When C2H13NO12Se2U (#2) is calculated with r²SCAN+rVV10, the elastic modulus c44 is 8.2 GPa, the elastic modulus c55 is 14.2 GPa, the elastic modulus c66 is 9.3 GPa, the elastic modulus c14 is -1.3 GPa, the elastic modulus c15 is -6.9 GPa and the elastic modulus c16 is 2.3 GPa.
We ran r²SCAN on RhRuNbMg (#216) and found that its heat of formation is -0.49 eV/atom.
When RhAgNa2Br6 (#146) is calculated with r²SCAN+rVV10, the m_e* in the ab plane is 1.6 mₑ and the electron effective mass along c is 0.91 mₑ.
We ran r²SCAN+rVV10 on LiCsSiP2 (#12) and found that its b-axis electron effective mass is 0.12 mₑ, its m_e* at 5° from the ab-plane normal is 3.1 mₑ and its conduction-band effective mass at 5° from the a axis is 7.8 mₑ.
We ran r²SCAN on TbNi2P2 (I4/mmm) (remark: metallic, and in good metals electrons carry most of the heat) and found that its bulk/shear modulus ratio is 1.70, its longitudinal wave velocity is 5.91 km/s, its S-wave velocity V_S is 3.40 km/s, its Debye-averaged speed of sound is 3.77 km/s, its θ_Debye is 466 K and its lower limit of lattice thermal conductivity is 1.2 W m-1 K-1.
We ran r²SCAN on InAgSc2 (#123) and found that its mean Sc Bader volume is 12.7 Å³, its mean Ag Bader volume is 28.5 Å³ and its mean In Bader volume is 31.2 Å³.
When V3TiO8 (#9) is calculated with r²SCAN+U, the elastic modulus c44 is 59.3 GPa, the elastic modulus c55 is 50.2 GPa, the elastic modulus c66 is 54.0 GPa, the elastic modulus c15 is -3.7 GPa, the elastic modulus c25 is -8.1 GPa and the elastic modulus c35 is -8.9 GPa.
When Rh4Mg3Lu (#166) is calculated with r²SCAN, the mean Lu Bader volume is 12.9 Å³, the mean Mg Bader volume is 5.3 Å³ and the mean Rh Bader volume is 24.2 Å³.